DFT results

Formula & Case & Method & Remark & Result \\
\hline
H interstitial near SiO2 on polar-face 4H-SiC & 2.0 Å into the amorphous SiO2 from interface 2, the C face, (000-1), of 4H-SiC against SiO2, bonded to 1 O at charge +1, bonded to 1 C at charge -1 & HSE06 & one site in one model; its depth differs with its charge; this method missed its lab check & +1/-1 trap level above the valence band edge of 4H-SiC 1.39 eV; +1/-1 ionization level below the CBM of 4H-SiC 1.74 eV; E(+1/-1) − EV, with EV of amorphous SiO2 3.66 eV; thermodynamic transition level (+1/-1), energy below the conduction band minimum of amorphous SiO2 3.81 eV \\
gaseous In(OMe)3⁺ & doublet, cation of: trimethoxoindium & ωB97X-D3(BJ) & - & E_ZPE 3.319 eV \\
a single Au adatom at a close-packed step of Cu(100) & - & PBEsol & the same calculation in r2SCAN+rVV10 missed its lab check on metal adatoms & adatom binding energy at the foot of the step, relative to the free atom (negative if bound) -4.022 eV \\
O vacancy near the interface of nitrided SiO2 on Si(001) & 1.1 Å into the Si from interface 1, total charge 0, reaction: Si-Si + H2 → Si-H + H-Si & r2SCAN+rVV10 + transition-state theory with a kT/h prefactor & one path at one site in one model; not checked against measurements & log₁₀ of the forward reaction rate (s⁻¹) including zero-point energy at 125 °C -8.9; log₁₀ of the forward reaction rate (s⁻¹) including zero-point energy at 400 °C 0.2; log10 of the ZPE-corrected reverse rate constant in s⁻¹ at 125 °C -5.5; log10 of the ZPE-corrected reverse rate constant in s⁻¹ at 400 °C 2.3 \\